DFT results

1. monoclinic LaY2ScP4 (lanthanum yttrium scandium phosphide) (P2/m): HSE06 density of states within about 0.4 eV of the Fermi level 0.062 states/eV per atom
2. LaMn4Se8 (R-3m), neutral Se vacancy (site 1 of 2), 26-atom cell: PBEsol density of states within about 0.4 eV of the Fermi level 0.734 states/eV per atom, spin polarisation near the Fermi level -18.34 %, net spin moment of the cell 18.24 μB, largest spin moment on one atom 2.486 μB
3. tetragonal La2Zn4GaAl3 intermetallic (P-4m2): r2SCAN density of states within about 0.4 eV of the Fermi level 0.286 states/eV per atom
4. MgTi4S8 (R-3m), N substituting for S (3-fold site), 1 in 32: PBEsol density of states within about 0.4 eV of the Fermi level 0.401 states/eV per atom
5. tetragonal Ca2AgAl7 intermetallic (P-4m2): SOGGA density of states within about 0.4 eV of the Fermi level 0.274 states/eV per atom
6. cubic AgS2 (silver sulfide) (Pa-3), neutral silver antisite on the sulfur site, 24-atom supercell: HSE06 density of states within about 0.4 eV of the Fermi level 0.371 states/eV per atom
7. RuIr7 (Fm-3m), Pt substituting for Ir (next to 12 Ir), 1 in 28: PBEsol density of states within about 0.4 eV of the Fermi level 0.944 states/eV per atom
8. Sc2IrCrO8 (Cmmm): r2SCAN+SOC density of states within about 0.4 eV of the Fermi level 0.316 states/eV per atom, largest spin moment on one atom 1.719 μB, largest orbital moment on one atom, in size 0.113 μB
9. hexagonal Ta7BiGa4C4 (tantalum bismuth gallium carbide) (P-6m2), pair in the middle configuration: r2SCAN density of states within about 0.4 eV of the Fermi level 0.369 states/eV per atom
10. La2Zn3AlGe4 (P-4m2), Cd substituting for Zn (5-fold site), 16.7% Cd: HSE06 (remark: doubtful) density of states within about 0.4 eV of the Fermi level 0.347 states/eV per atom
11. B2 VRu (Pm-3m): r2SCAN (remark: doubtful: the cells may be in different spin or electronic states, so their differences needn't come from the stated change) density of states within about 0.4 eV of the Fermi level 1.541 states/eV per atom
12. tetragonal Sr4Nb3O10 (strontium niobium oxide) (I4/mmm), barium replacing strontium (9-fold site), 1 out of 8: HSE12s density of states within about 0.4 eV of the Fermi level 0.186 states/eV per atom
13. SnTiNb2S8 (tin titanium niobium sulfide), freestanding sheet: GFN1-xTB (tight binding) density of states within about 0.4 eV of the Fermi level 0.643 states/eV per atom
14. orthorhombic Ta3GeN (Cmcm): r2SCAN+SOC density of states within about 0.4 eV of the Fermi level 0.400 states/eV per atom
15. TaWMo14 (P4/mmm): HISS density of states within about 0.4 eV of the Fermi level 0.369 states/eV per atom
16. Cs2KVCl6 (Fm-3m): vdW-DF-C09 (remark: doubtful: the average over energy may be far from the value at the Fermi level itself, and can even change the other way) density of states within about 0.4 eV of the Fermi level 0.413 states/eV per atom
17. orthorhombic TaNiP (tantalum nickel phosphide) (Pnma): r2SCAN density of states within about 0.4 eV of the Fermi level 0.302 states/eV per atom
18. cubic Hf3ZrCo4Ni4In4 (P-43m): BEEF-vdW density of states within about 0.4 eV of the Fermi level 0.768 states/eV per atom, spin polarisation near the Fermi level -13.52 %, largest spin moment on one atom 0.802 μB
19. Hf5CN4 (I4/mmm): HSE06 (remark: doubtful) density of states within about 0.4 eV of the Fermi level 0.216 states/eV per atom
20. tetragonal Nb5Mo4Cu intermetallic (P4/mmm), neutral copper antisite on the molybdenum site (8-fold site), 40-atom supercell: r2SCAN+SOC density of states within about 0.4 eV of the Fermi level 0.775 states/eV per atom
21. orthorhombic BaSi6 (barium silicide) (Cmcm): v2-sregTM density of states within about 0.4 eV of the Fermi level 0.321 states/eV per atom
22. orthorhombic CaNi2AlGa intermetallic (F222): HSE12 density of states within about 0.4 eV of the Fermi level 0.346 states/eV per atom
23. Zr3CN2 (P-6m2), B substituting for C, 1 in 6: PBEsol density of states within about 0.4 eV of the Fermi level 0.272 states/eV per atom
24. monoclinic PtPdSi2 (platinum palladium silicide) (P21/m), aluminum replacing silicon (site 1 of 2), 12.5% Al-doped, at a (100) biaxial strain of -2% (ordered structure's axes): optB88-vdW density of states within about 0.4 eV of the Fermi level 0.216 states/eV per atom
25. NiAs-type PtSn, indium replacing tin, 1 out of 16: SCAN+rVV10 density of states within about 0.4 eV of the Fermi level 0.356 states/eV per atom
26. hexagonal SrRh6As4 (strontium rhodium arsenide) (P-6m2), tin replacing arsenic (9-fold site), 1 out of 12: rev-vdW-DF2 density of states within about 0.4 eV of the Fermi level 0.507 states/eV per atom
27. YCuAl (P31m): HSE06 density of states within about 0.4 eV of the Fermi level 0.463 states/eV per atom
28. A15 Nb3Ir, lead replacing niobium, 1 out of 24: PBEsol density of states within about 0.4 eV of the Fermi level 0.740 states/eV per atom
29. tetragonal Hf3Fe2In intermetallic (P4/mmm), neutral indium-site vacancy, 24-atom supercell: LDA density of states within about 0.4 eV of the Fermi level 0.827 states/eV per atom
30. cubic Ni3Ga intermetallic (Pm-3m): PBEsol density of states within about 0.4 eV of the Fermi level 1.032 states/eV per atom, spin polarisation near the Fermi level -25.69 %, largest spin moment on one atom 0.256 μB
31. tetragonal Ca2PtNiN (calcium platinum nickel nitride) (P4/mmm), lead replacing platinum, 1 out of 6: r2SCAN+SOC density of states within about 0.4 eV of the Fermi level 0.446 states/eV per atom
32. GeSi7 (R-3m), As substituting for Si (next to 6 Si), 1 in 28: GFN1-xTB (tight binding) density of states within about 0.4 eV of the Fermi level 0.709 states/eV per atom